Calculated properties

formula; symmetry; method; cell volume per atom [Å3/atom]
Cs2H2FCl3; Fmm2, No. 42; AM05; 29.1